Formula	Symmetry	System	Theory	Remark	Result
Cl_Mo in MoSi2(10-11) (hexagonal, Si termination, site depth 1.7 Å)	-	relaxed Cl position: off-site	rev-vdW-DF2	this method missed its lab check on pure metals; a host atom moved far off its site; metastable, as a structure with a displaced host atom lies lower; reference state: a host atom moved far off its site	energy of the impurity at this site relative to the same kind of site 4.6 Å deep (negative means more stable here) -3.53 eV
cubic indium phosphide	F-43m, #216	substitutional Se on the P sublattice at an anti-phase boundary on (110), after in-plane rigid-body translation from the ideal configuration, in the +1 charge state	PBEsol on r2SCAN geometries	not checked against measurements	E_seg at the site nearest the fault plane, negative for binding 0.540 eV; segregation energy at the lowest-energy site near the fault (negative = bound) -0.024 eV
Ru	P63/mmc	Al on Ru's site at the top of the slip by 1/3[-12-10] on (10-10)	PBEsol on r2SCAN geometries	not checked against measurements	E_seg at the site nearest the fault plane, negative for binding -0.366 eV; segregation energy at the lowest-energy site near the fault (negative = bound) -0.593 eV
cubic silver	Fm-3m, #225	Zn substituting for Ag at the unstable stacking fault for 1/6[11-2] slip on (111)	PBEsol on r2SCAN geometries	not checked against measurements	E_seg at the site nearest the fault plane, negative for binding -0.014 eV
cubic gallium phosphide	F-43m, #216	interstitial copper at a (110) antiphase domain boundary, after in-plane rigid-body translation from the ideal configuration, in the +1 charge state	r2SCAN (VASP)	not checked against measurements	segregation energy at the lowest-energy site in the fault (negative = bound) -0.011 eV; segregation energy at the lowest-energy site near the fault (negative = bound) -0.022 eV
cubic boron nitride	F-43m, #216	Sn_B at the (111) CTB, rotational twin, charge state +1	PBEsol on r2SCAN geometries	not checked against measurements	dopant segregation energy at the site closest to the fault plane, taken from the side of the polar fault with the lower dopant energy, negative values meaning segregation is favored -0.186 eV; dopant segregation energy at the most favorable site near the fault, taken from the side of the polar fault with the lower dopant energy, negative values meaning segregation is favored -0.263 eV
cubic copper	Fm-3m, #225	Cu-site In at the (111) ESF	PBEsol on r2SCAN geometries	not checked against measurements	E_seg at the site nearest the fault plane, negative for binding -0.061 eV
Sn in place of one Si atom 3.1 Å below the Ni-terminated δ-Ni2Si(100) surface	-	axes b < a < c	RPBE on rescaled rev-vdW-DF2 geometries	the same calculation in rev-vdW-DF2 missed its lab check on pure metals	energy of the impurity at this site relative to the same kind of site 3.5 Å deep (negative means more stable here) 0.03 eV
cubic carbon	Fd-3m, #227	Bi_C at the (111) CTB, net charge +1 e	r²SCAN	not checked against measurements	E_seg at the site nearest the fault plane, negative for binding -0.576 eV
cubic gold	Fm-3m, #225	Li_Au at the (111) intrinsic stacking fault	PBEsol on rescaled r2SCAN geometries (VASP)	not checked against measurements	E_seg at the site nearest the fault plane, negative for binding 0.026 eV; segregation energy at the lowest-energy site near the fault (negative = bound) 0.006 eV
cubic nickel monoaluminide	Pm-3m, #221	substitutional Si on the Al sublattice at an anti-phase boundary on (110), R = 1/2[1-11], after in-plane sliding away from the ideal structure	PBEsol on r2SCAN geometries	not checked against measurements	E_seg at the site nearest the fault plane, negative for binding -0.185 eV
cubic ruthenium aluminide	Pm-3m, #221	substitutional Zr on the Al sublattice at an anti-phase boundary on (112), R = 1/2[11-1], after in-plane sliding away from the ideal structure	r²SCAN	not checked against measurements	E_seg at the site nearest the fault plane, negative for binding 0.100 eV
cubic tantalum	Im-3m, #229	Cd substituting for Ta at the unstable stacking fault for 1/2[1-11] slip on (110)	RPBE on r2SCAN geometries	not checked against measurements	E_seg at the site nearest the fault plane, negative for binding 0.002 eV
cubic cadmium telluride	F-43m, #216	O_Te at the (111) CTB, rotational twin, charge state 0	HSE06 on r2SCAN geometries	not checked against measurements	E_seg at the site nearest the fault plane, negative for binding -0.018 eV
cubic platinum	Fm-3m, #225	Sn_Pt at the (111) intrinsic stacking fault	r²SCAN	not checked against measurements	E_seg at the site nearest the fault plane, negative for binding -0.137 eV
GaSb	F-43m	B on Ga's site at the intrinsic stacking fault on (111), charge 0	HSE06 on r2SCAN geometries	not checked against measurements	E_seg at the site nearest the fault plane, negative for binding 0.027 eV; segregation energy at the lowest-energy site near the fault (negative = bound) -0.008 eV
GaAs	F-43m	interstitial H at the coherent twin boundary on (111), a rotation twin, charge +1	HSE06 on r2SCAN geometries (VASP)	not checked against measurements; uncertain by about 0.005 eV from the potential step across the fault	minimum segregation energy over sites in the planar fault, for the side of the polar fault on which the defect has the lower energy, negative if bound to the fault -0.052 eV
hexagonal zinc oxide	P6_3mc, #186	Ca substituting for Zn at the I2 intrinsic stacking fault on (0001), net charge 0 e	r²SCAN	not checked against measurements	E_seg at the site nearest the fault plane, negative for binding 0.025 eV; segregation energy at the lowest-energy site near the fault (negative = bound) -0.011 eV; Δγ per 1% of sites (dilute random solution estimate) 2.6 mJ/m²
Sn in place of one Rh atom 0.5 Å below the Si-terminated MnP-type RhSi(011) surface	-	axes b < a < c, Sn relaxes off the site	r2SCAN+rVV10 on rescaled rev-vdW-DF2 geometries	the same calculation in rev-vdW-DF2 missed its lab check on pure metals; reference state: a whole plane shifted sideways, so it may depend on the slab's size	energy of the impurity at this site relative to the same kind of site 3.3 Å deep (negative means more stable here) -1.61 eV
hexagonal silicon carbide	P6_3mc, #186	substitutional Al on the C site at the (4,2) single Shockley stacking fault on the (0001) plane, 6H, Zhdanov sequence towards the Si face, q = -1	r²SCAN	not checked against measurements	dopant segregation energy at the site closest to the fault plane, taken from the side of the polar fault with the lower dopant energy, negative values meaning segregation is favored -0.049 eV
Ir	Fm-3m	Co on Ir's site at the top of the slip by 1/6[11-2] on (111)	RPBE on r2SCAN geometries	not checked against measurements	E_seg at the site nearest the fault plane, negative for binding -0.051 eV; segregation energy at the lowest-energy site near the fault (negative = bound) -0.026 eV
hexagonal gallium nitride	P6_3mc, #186	Sc substituting for Ga at the I2 intrinsic stacking fault on (0001), net charge 0 e	r²SCAN	not checked against measurements	E_seg at the site nearest the fault plane, negative for binding 0.102 eV; segregation energy at the lowest-energy site near the fault (negative = bound) 0.007 eV; Δγ per 1% of sites (dilute random solution estimate) 4.4 mJ/m²
one C atom filling a single Ir vacancy 0.8 Å beneath the Si-terminated (011) facet of IrSi	-	indexed with b < a < c, C off-site after relaxation	rev-vdW-DF2	this method missed its lab check on pure metals; reference state: a whole plane shifted sideways, so it may depend on the slab's size	energy of the impurity at this site relative to the same kind of site 3.5 Å deep (negative means more stable here) -0.12 eV
hexagonal indium nitride	P6_3mc, #186	Zr substituting for In at the I2 intrinsic stacking fault on (0001), net charge +1 e	r²SCAN	not checked against measurements	dopant segregation energy at the site closest to the fault plane, taken from the side of the polar fault with the lower dopant energy, negative values meaning segregation is favored 0.173 eV; dopant segregation energy at the most favorable site near the fault, taken from the side of the polar fault with the lower dopant energy, negative values meaning segregation is favored 0.003 eV
one Ta atom filling a single Si vacancy in the uppermost plane of the Co/Si-terminated CoSi (100) facet	-	-	rev-vdW-DF2	this method missed its lab check on pure metals	energy of the impurity at this site relative to the same kind of site 4.4 Å deep (negative means more stable here) -0.12 eV
Al	Fm-3m	Au on Al's site at the intrinsic stacking fault on (111)	r2SCAN (VASP)	not checked against measurements	E_seg at the site nearest the fault plane, negative for binding 0.019 eV; segregation energy at the lowest-energy site near the fault (negative = bound) -0.033 eV
one C dopant at a first-layer Ti lattice site of the Ti(0001) slab	-	relaxed C position: off-site	RPBE on rescaled rev-vdW-DF2 geometries	the same calculation in rev-vdW-DF2 missed its lab check on pure metals; magnetic, but relaxed without spin; a whole plane shifted sideways, so it may depend on the slab's size; reference state: metastable, as a structure with a displaced host atom lies over 1 eV lower	energy of the impurity at this site relative to the same kind of site 4.5 Å deep (negative means more stable here) -1.14 eV
cubic tungsten	Im-3m, #229	Ge_W at the (112) CTB	RPBE on r2SCAN geometries	not checked against measurements	E_seg at the site nearest the fault plane, negative for binding -0.046 eV; segregation energy at the lowest-energy site near the fault (negative = bound) -0.397 eV
one Ga dopant at a first-layer Mo lattice site of the Mo(100) slab	-	-	BEEF-vdW on rescaled rev-vdW-DF2 geometries	the same calculation in rev-vdW-DF2 missed its lab check on pure metals; reference state: run without spin, though it may be magnetic	energy of the impurity at this site relative to the same kind of site 4.6 Å deep (negative means more stable here) -1.95 eV
cubic rhodium	Fm-3m, #225	Ni_Rh at the (111) CTB	r²SCAN	not checked against measurements	E_seg at the site nearest the fault plane, negative for binding -0.031 eV; segregation energy at the lowest-energy site near the fault (negative = bound) -0.036 eV
hexagonal tantalum disilicide	P6_222, #180	Ge substituting for Si at the (0001) stacking fault, fault vector 1/6[2-1-10]	PBEsol on r2SCAN geometries	not checked against measurements	E_seg at the site nearest the fault plane, negative for binding -0.040 eV; segregation energy at the lowest-energy site near the fault (negative = bound) -0.062 eV
orthorhombic titanium disilicide	Fddd, #70	Hf substituting for Ti at the (001) stacking fault, R = 1/4[110], b < a < c setting	r²SCAN	not checked against measurements	E_seg at the site nearest the fault plane, negative for binding -0.044 eV; segregation energy at the lowest-energy site near the fault (negative = bound) -0.063 eV